{"compound": "Cu2HgGeS3Te", "space_group": "Cm", "system": "(010) surface, 11.9 Å film", "method": "DFT-PBEsol", "surface energy γ [J/m2]": 0.43}
{"compound": "beta-HCoO₂ (101̄0) surface", "system": "t_film = 6.6 Å", "method": "PET-MAD-S 1.6 (machine-learned potential)", "surface energy γ [J/m2]": 2.64}
{"compound": "HgSbTeI (010) surface", "space_group": "Cm", "system": "t_film = 4.2 Å", "method": "hybrid DFT (HSE06)", "surface energy γ [J/m2]": 0.12}
{"compound": "AgMnSe2", "space_group": "R3m", "system": "(11-20) surface, 3.7 Å film", "method": "DFT-PBEsol", "remark": "not the ground state", "surface energy γ [J/m2]": 0.30}